formula, symmetry, system, functional, remark, result
BeZnSe2, "I-42d, no. 122", on the lattice of BeCdSe2, HSE06 hybrid DFT, -, computed band gap 2.89 eV
GeO, Imm2, at 4 GPa, Hartree-Fock, -, computed E_g (direct) 8.566 eV
SrSnTeO6, P312, -, r2SCAN meta-GGA, -, formation energy from the elements -1.96 eV/atom
Zn2SnGeP4, "I-4, no. 82", -, DFT (PBEsol), without LO-TO splitting, ω_max(Γ) 367 1/cm
Zn6S2Te3Se, "Cm, no. 8", -, r2SCAN meta-GGA, doubtful, static dielectric constant ε_0 10.4
Ga2B4As3Sb3, "P3m1, no. 156", -, HSE06 hybrid DFT, -, computed band gap 0.84 eV
Cd3HgTe4, "R3m, no. 160", +0.75% uniaxial strain along [1-100], Stillinger-Weber (force field), without LO-TO splitting, ω_max(Γ) 202 1/cm
LiYS2, "R-3m, no. 166", -, HSE06+BSE, -, binding energy of the first direct exciton 0.423 eV; energy of the lowest optically active exciton 3.506 eV; real part of the complex refractive index at 589 nm with excitonic effects 2.597
MoS3, "Imma, no. 74", -1% biaxial strain in the (001) plane, r2SCAN meta-GGA, -, softest optical mode frequency at q = 0 (negative if unstable) -187.1 1/cm
TiPtTe4, "P-3m1, no. 164", -, r2SCAN+D3(BJ), -, formation energy from the elements -0.61 eV/atom
Li2SnGeSe3S, Cm, -, HSE06 hybrid DFT, -, cell volume per atom 24.1 Å^3/atom
Cu3In2Ge, "P6/mmm, no. 191", -, MACE-MPA-0 (machine-learned potential), -, incompressibility 77 GPa